Calculated properties

[r2SCAN] beta-Si3N4, P at an interstitial site (P_i), +2 charge state with 1 unpaired e⁻: dNN(P–N) = 1.91 Å, spring constant for stretching between phosphorus and the closest nitrogen atom = 3.2 eV/Å², P–N distance to the 2nd nearest N atom = 1.92 Å, P–N stretching force constant for the 2nd nearest N atom = 3.5 eV/Å², dNN(P–Si) = 2.50 Å, spring constant for stretching between phosphorus and the closest silicon atom = 6.8 eV/Å²
[a mean-field microkinetic model on optB88-vdW//rev-vdW-DF2 (worse than guessing on published processes)] Rh(C2H4)2(acac)/purge/O2/purge/H2/purge cycle for thermal ALD of Rh on Rh(100), doses: 10 Pa for 2 s then 100 Pa for 10 s then 100 Pa for 10 s, with 5 s purges, acac: acetylacetonate (remark: this model missed its lab check; the model has no sink for the precursor's carbon, so any that stays limits growth; saturation is unsure, as dense layers rebuild the surface; self-limited growth): net Rh gain per ALD cycle at a substrate temperature of 100 °C = 1.9 atoms/nm², net Rh gain per ALD cycle at a substrate temperature of 200 °C = 1.9 atoms/nm², net Rh gain per ALD cycle at a substrate temperature of 300 °C = 1.5 atoms/nm², net Rh gain per ALD cycle at a substrate temperature of 400 °C = 1.5 atoms/nm²
[r2SCAN] amorphous In-Ga-Zn oxide (In:Ga:Zn = 1:3:6), Zn atom (bonded to 4 O; 3.81 Å from the defect) at interstitial H (charge -1; as a hydroxyl; nearest metals Zn at 2.4 Å, Ga at 2.4 Å, Ga at 2.6 Å, Ga at 2.8 Å and Zn at 3.1 Å) (remark: not checked against measurements; a learned potential made the glass; metals trap two of the electrons, and in HSE06 such forms are almost never as stable as charge +1; without the cell's charged background, about 0.2 eV higher per unit of positive charge; with the core hole its sign may differ): initial-state contribution to the Zn 1s binding energy shift from the average over Zn atoms in the defect-free film = -0.14 eV, initial-state Zn 1s core-level binding energy shift relative to the same atom in the defect-free structure = 0.13 eV
[RPBE] interstitial H transport along the Σ5 (310)[001] symmetric tilt grain boundary of CsCl-prototype RuAl (remark: not checked against measurements): energy barrier to migration along [001] = 0.35 eV, energy barrier to migration along [1-30] = 0.72 eV, lowest-direction migration energy relative to bulk = 0.16 eV, migration barrier in the easiest direction minus the bulk's, plus the segregation energy = -0.30 eV
[r2SCAN on r2SCAN+rVV10 geometries] borosilicate glass with four B to 15 Si (modelled as Si30B8O72), one N2 molecule, at one cell's bottleneck, in a ring of 6 Si, 2 B and 8 O atoms, centred 2.04 Å from the nearest atom of the undisturbed glass, closest contact N to O 2.47 Å (remark: not checked against measurements; the glass is a bond-switching model): percolation barrier for permeation through the glass, measured from the free gas = 1.31 eV, energy barrier for diffusion along the easiest path through the glass (highest point minus lowest-energy site) = 1.39 eV
[optB88-vdW//rev-vdW-DF2] C2H2* → CHC* + H* on η2-CuAl(001) (Al/Cu-terminated, axis convention b < c < a) (remark: the same calculation in rev-vdW-DF2 missed its lab check): activation energy (Ea) relative to the adsorbed reactant state = 1.65 eV, TS energy vs. gas-phase reactant = -0.52 eV
[HISS] P on Si's site near the interface of SiO2 on Si3N4, 0.9 Å into the amorphous SiO2 from interface 2, at a site bonded to 1 N + 3 O (remark: one site in one model; the same calculation in HSE06 missed its lab check): effective U for charge state 0 = -0.37 eV
[r2SCAN + T-matrix] alpha-Al2O3 (R-3c, rhombohedral), As on the Al site (As_Al), charge state +2 (remark: not checked against measurements; the defect's scattering is probably a little low; a charged defect's resonance can depend on the cell's size): ν_res, lowest resonant scattering frequency of phonons, sharp or broad, from phase shifts = 11 THz
[PBEsol on r2SCAN geometries] Mo3Si (Pm-3n), Nb on Si's site (remark: not checked against measurements): Nb impurity formation energy, referenced to bulk Nb and bulk Si = 2.43 eV
[RPBE//rev-vdW-DF2] IrCl3 adsorbed on Ir(111) with a precoverage of 7.8 CH3 nm⁻², A = 1.03 nm² (remark: the same calculation in rev-vdW-DF2 missed its lab check on clean surfaces): Ead (negative = bound) = 0.53 eV
[DD-r2SCAN] baddeleyite-type HfO2, Ca–vacancy complex (Ca_Hf–V_O), lowest-energy configuration for each charge state (remark: not checked against measurements): relaxation volume in charge state -2 with the Fermi level at the valence band maximum = 7.6 Å^3, ΔV_rel (q = -2, EF = EC) = 5.1 Å^3, rate of change of the formation energy with equibiaxial tensile strain in (001), charge -2, Fermi level at the top of the valence band = -173 meV/%, formation energy strain slope, uniaxial tension ∥ [100], q = -2, EF − E_VBM = 0 = -119 meV/%
[LAK on r2SCAN geometries] amorphous In-Ga-Zn-O (In:Ga:Zn = 10:1:1), H atom (neighbours In at 1.98 Å (which has 5 O), In at 2.00 Å (3 O); nearest O at 2.58 and 2.60 Å) at an O vacancy holding one H (charge 0; as H on metal; the missing O was bonded to 4 In; nearest metals In at 1.9 Å, In at 2.0 Å, In at 2.5 Å, In at 2.9 Å and In at 4.1 Å) (remark: not checked against measurements; a learned potential made the glass; it may ionize in a larger cell; this form is never the stable one in HSE06): A_iso(¹H) = 277 MHz, weakest principal hyperfine coupling to the hydrogen-1 nucleus = 272 MHz, A_mid(¹H) (hyperfine principal value of intermediate magnitude) = 273 MHz, principal hyperfine parameter Aii of ¹H (largest in magnitude) = 288 MHz
[rev-vdW-DF2] the reaction Ni(CH2CHCH2)(Cp)* → Ni(CH2CHCH)(Cp)* + H* on Ni/Si-terminated NiSi(111) precovered with 4.3 I per nm², 1.16 nm² cell (remark: this method missed its lab check on clean surfaces' barriers; the layer rearranges into a higher form than its reference, and a lower one may exist; any barrier to entering the layer is left out): TS energy vs. gas-phase reactant = 0.20 eV
[r2SCAN] ZrSi2 (Cmcm), S migration by the interstitial mechanism, at rest S takes a site of Si and pushes that atom out (remark: not checked against measurements): migration energy Em along [100] excluding zero-point energy = 1.11 eV, energy barrier to diffusion along [100] with zero-point correction = 1.10 eV
[r2SCAN] amorphous Ga-Zn oxide (Ga:Zn = 1:1), Ga atom (neighbours O at 1.82, 1.84 and 1.87 Å; nearest metal Ga at 2.54 Å; 1.95 Å from the defect) with the most spin in its sphere at an O vacancy holding one H (charge 0; as H on metal; the missing O was bonded to 3 Ga; nearest metals Ga at 1.6 Å, Ga at 2.0 Å, Ga at 2.1 Å, Zn at 3.2 Å and Zn at 3.3 Å) (remark: a learned potential made the glass; it may ionize in a larger cell; this form is never the stable one in HSE06): s-like net spin within the atom's PAW radius = 0.085 electrons, p-orbital spin population in the atom's PAW sphere = 0.096 electrons, d-orbital spin population in the atom's PAW sphere = 0.013 electrons
[r2SCAN with half a core hole] amorphous In-Ga-Zn-O (In:Ga:Zn = 5:1:6), O atom (neighbours Zn at 1.96 Å (which has 4 O), Zn at 2.00 Å (4 O), In at 2.14 Å (5 O), In at 2.35 Å (6 O)), non-defective cell, melt-quench realization 5, spectrum broadened by 1 eV, photon energies calibrated using the experimental ZnO peak (remark: not checked against measurements; a learned potential made the glass): absorption cross-section at the only O K-edge peak = 1.23 Mb
[r2SCAN] O on N's site with added H near the interface of Si3N4 on the polar faces of Al0.25Ga0.75N, depth 4.1 Å in Al0.25Ga0.75N from interface 1 between metal-polar (0001) Al0.25Ga0.75N and Si3N4 (remark: one site in one model; the passivant doesn't stay bonded at the defect; its depth differs with its charge; the same calculation in HSE06 missed its lab check): +2/0 trap level above the Al0.25Ga0.75N valence band edge = 1.59 eV
[HSE06 on r2SCAN+rVV10 geometries] Pbcn-phase HfO2 with Sr and W substituting 3.12% and 3.12% of the cations, respectively, zero external stress, random alloy modelled by one Hf30SrWO64 SQS (remark: not checked against measurements): E_HOMO − E_HOMO(polar Pca2_1 phase), anion-aligned = -0.34 eV, CBO with respect to the polar Pca21 phase, aligned at the anions = 0.33 eV
[r2SCAN+rVV10] a single Ag adatom on Zr(0001) (remark: this method missed its lab check on metal adatoms; the slab's magnetism may be an artefact): adsorption energy referenced to the isolated gas-phase atom (negative if bound) = -3.159 eV
[DD-r2SCAN] wurtzite GaN (P63mc, hexagonal), Ca–Cd complex (Ca_Ga–Cd_Ga), lowest-energy configuration for each charge state (remark: not checked against measurements): relaxation volume in charge state -1 with the Fermi level at the valence band maximum = 19.4 Å^3, ΔV_rel (q = -1, EF = EC) = 13.4 Å^3, rate of change of the formation energy with equibiaxial tensile strain in (001), charge -1, Fermi level at the top of the valence band = -429 meV/%, strain derivative of the defect formation energy for uniaxial stress along [100] (tensile strain positive), charge state -1, EF at the VBM, minimum over defect orientations = -146 meV/%, formation energy change per unit tensile strain under [100] uniaxial stress, highest value over orientations, q = -1, EF at the valence band maximum = -144 meV/%
[r2SCAN+rVV10] Fe(110) with an adatom, reaction Fe* + CH3COOH(g) → Fe(CH3COO)(g) + 0.5 H2(g) at the added Fe atom (originally bonded to 4 Fe), 1.44 nm² cell (remark: not checked against measurements): overall reaction energy, normalised to the number of atoms removed = 2.75 eV
[r2SCAN] amorphous In-Ga oxide (In:Ga = 3:1), O atom (bonded to 2 In and 1 Ga; 3.70 Å from the defect) at interstitial H (charge -1; as a hydroxyl; nearest metals Ga at 2.4 Å, In at 2.6 Å, In at 2.7 Å, In at 2.8 Å and In at 2.9 Å) (remark: such values missed their lab check; a learned potential made the glass; metals trap two of the electrons, and in HSE06 such forms are almost never as stable as charge +1; includes a lasting rearrangement of the glass): nuclear quadrupole coupling constant C_Q of ¹⁷O = 4.90 MHz, quadrupolar asymmetry parameter ηQ = 0.13
[r2SCAN + T-matrix] 2H-AlN, O at an interstitial site (O_i), +1 charge state with 1 unpaired e⁻ (remark: not checked against measurements; the defect's scattering is probably a little low; a charged defect's resonance can depend on the cell's size; leaves out scattering by the defect's spin or reorientation): ν_res, lowest resonant scattering frequency of phonons, sharp or broad, from phase shifts = 5.7 THz
[r2SCAN] MoSi2 (I4/mmm, tetragonal), dissolved K, element-rich limits at μi = μi(pure element) or where a vacancy formation energy reaches zero, other compounds neglected (remark: this method missed its lab check; may not be converged with the cell's size; this route is in doubt): equilibrium activation energy Q for diffusion via Si vacancies in the Mo-rich limit, measured from its lowest-energy site = 2.05 eV, activation energy for Si-vacancy-mediated diffusion at equilibrium under Si-rich conditions, referenced to the most stable site = 2.75 eV